BeHg₃S₄ in I4̄2m, No. 121 by DFT-r2SCAN => highest longitudinal-optic (LO) polar mode frequency 512 1/cm
KP₄N₇ in Pnma, No. 62 by DFT-r2SCAN => highest longitudinal-optic (LO) polar mode frequency 1360 1/cm
C₁₈H₁₆N₁₄O₂Zn in P1̄, No. 2 by r²SCAN and r²SCAN+rVV10 => highest longitudinal-optic (LO) polar mode frequency 3382 1/cm
Mg₂SrBaF₈ in I4̄, No. 82 by DFT-r2SCAN => highest longitudinal-optic (LO) polar mode frequency 599 1/cm
IrY₃O₆ in R3̄, No. 148 by DFT-r2SCAN => highest longitudinal-optic (LO) polar mode frequency 647 1/cm
WCoCa₂O₆ in R3, No. 146 by r²SCAN+U and HSE06 => highest longitudinal-optic (LO) polar mode frequency 835 1/cm
Nd₂O₄ in C2/m, No. 12 by DFT-r2SCAN => highest longitudinal-optic (LO) polar mode frequency 559 1/cm
Al₃LaO₆ in C2/c, No. 15 by DFT-r2SCAN => highest longitudinal-optic (LO) polar mode frequency 1017 1/cm
TaCsB₂O₆ in Pmn2₁, No. 31 by DFT-r2SCAN => highest longitudinal-optic (LO) polar mode frequency 1533 1/cm
Ag₂BaSiSe₂S₂ in C2, No. 5 by r²SCAN and r²SCAN+rVV10 => highest longitudinal-optic (LO) polar mode frequency 531 1/cm
HfBa₂P₂N₆ in R3̄m, No. 166 by DFT-r2SCAN => highest longitudinal-optic (LO) polar mode frequency 1206 1/cm
GaCa₂SbO₆ in P2₁/c, No. 14 by DFT-r2SCAN => highest longitudinal-optic (LO) polar mode frequency 744 1/cm